Simulation summary

Task: estimate the r2SCAN result for Zr2TiO6 (P21/c).
Answer: atomic volume 11.2 Å3/atom

Q: What does r2SCAN+DMFT at 600 K, paramagnetic give for IrVO4 (I41md) (double counting: following, bands: r2scan, kelvin: 600)?
A: The gap in the paramagnetic DMFT spectral function is 0.0 eV, the largest dynamically screened local magnetic moment along a single axis in the paramagnetic phase (DMFT) is 0.10 Bohr magnetons and the highest DMFT-calculated instantaneous local moment along the quantization axis is 1.53 Bohr magnetons.

Q: What does r2SCAN give for monoclinic B3In2 (C2/m)?
A: The density ρ is 5.60 g/cm³, the cohesive energy of the solid is 4.64 eV atom⁻¹ and the N(E_F) is 0.14 per eV per atom.

Q: What does r2SCANh give for monoclinic Cu4Fe2O5 (Pc)?
A: The calculated band gap is 0.90 eV.

Task: estimate the r2SCAN+U result for orthorhombic CoFeO5V (Pnma).
Answer: magnetization M 0.25 μ_B/atom

Task: estimate the the RPA on two polymorphs result for hexagonal O7P2Si (P6_3/m).
Answer: random-phase approximation (RPA) correction to the energy with respect to the initial structure 0.0 meV/atom and RPA energy relative to the starting structure 0.0 meV/atom

Q: What does r2SCAN+rVV10 give for monoclinic HgTe3Zn2 (Cc)?
A: The incompressibility is 49 GPa.

Q: What does r2SCAN give for W3Ru3Cd (Cm) (remark: the magnetic order is undecided)?
A: The magnetization M is 0.01 μ_B/atom.

Q: What does the RPA on the bulk modulus (on r2SCAN's orbitals) give for cubic AsBaK (F-43m)?
A: The RPA bulk modulus is 25 GPa.

Task: estimate the HSE06 result for monoclinic As2Mg3P2Y2 (Pm).
Answer: calculated band gap 1.32 eV

Q: What does r2SCAN give for cubic Cu2InNi (Fm-3m)?
A: The density ρ is 9.34 g/cm³, the signed distance to the hull of all other phases (positive above) is 142 meV/atom, the cohesive energy of the solid is 3.68 eV atom⁻¹ and the N(E_F) is 0.42 per eV per atom.

Q: What does r2SCAN+rVV10 give for tetragonal Ga2MnP4Zn2 (P-42_1m)?
A: The atomic volume is 18.7 Å3/atom.